Simulation summary

When the O vacancy neighboring an Y substitutional on Hf in HfZrO4 in Pc (polar orthorhombic phase, Hf and Zr in alternate (001) planes, charge 0, spin 1/2, on the O site with 2 Hf and 1 Zr at a mean 2.11 Å, about C1 symmetry, nucleus: O with 1 Hf at 2.00 Å, 1 Zr at 2.12 Å and 1 Y at 2.24 Å, 3.17 Å from the atom with the most spin) is calculated with r2SCAN on HSE06 geometries, the e²qQ/h for ¹⁷O is -1.19 MHz and the integrated spin magnetization in the atom's Voronoi volume is 0.030 electrons. When Cr on Al's site in alpha-Al2O3 in R-3c (charge +2, spin 1/2, about C1 symmetry, nucleus: O with 3 Al at 1.88 to 2.02 Å and 1 Cr at 1.96 Å, 1.96 Å from the atom with the most spin) is calculated with r2SCAN on HSE06 geometries, the e²qQ/h for ¹⁷O is 3.29 MHz and the integrated spin magnetization in the atom's Voronoi volume is 0.009 electrons. When a Nb substitutional on Hf neighboring a La substitutional on Hf in monoclinic HfO2 in P2_1/c (charge +2, spin 1, about C1 symmetry, nucleus: O with 3 Hf at 2.13 to 2.16 Å, 1 O at 2.36 Å and 1 La at 2.37 Å, 2.36 Å from the atom with the most spin) is calculated with HSE06 hybrid DFT (remark: the sign means little, as η is near 1), the e²qQ/h for ¹⁷O is -0.63 MHz and the asymmetry parameter of the electric-field-gradient (EFG) tensor is 0.95.